Computed values

Task: estimate the r²SCAN+rVV10 result for BaZnCl4 (Pnna).
Answer: Ba 5p PDOS per atom integrated over occupied states 6.0, normalized first moment of the occupied Ba 5p projected density of states about the VBM -10.48 eV, Zn 3d PDOS per atom integrated over occupied states 10, normalized first moment of the occupied Zn 3d projected density of states about the VBM -4.72 eV, Cl 3p PDOS per atom integrated over occupied states 5.7 and normalized first moment of the occupied Cl 3p projected density of states about the VBM -1.20 eV

Task: estimate the DFT-r2SCAN result for Li8OsO6 (P-1).
Answer: Os 5d PDOS per atom integrated over occupied states 5.8, normalized first moment of the occupied Os 5d projected density of states about the VBM -3.93 eV, O 2p PDOS per atom integrated over occupied states 5.3 and normalized first moment of the occupied O 2p projected density of states about the VBM -4.45 eV

Q: What does r²SCAN+rVV10 give for C12H14N2O5 (P-1)?
A: The N 2p PDOS per atom integrated over occupied states is 3.1 and the normalized first moment of the occupied N 2p projected density of states about the VBM is -6.32 eV.

Q: What does DFT-r2SCAN give for La3Pd2Si3 (Cmcm)?
A: The La 5d PDOS per atom integrated over occupied states is 2.0, the DOS-weighted average of E − EF over occupied La 5d states is -2.29 eV, the La 4f PDOS per atom integrated over occupied states is 0.2, the DOS-weighted average of E − EF over occupied La 4f states is -1.63 eV, the Pd 4d PDOS per atom integrated over occupied states is 9.2 and the DOS-weighted average of E − EF over occupied Pd 4d states is -3.46 eV.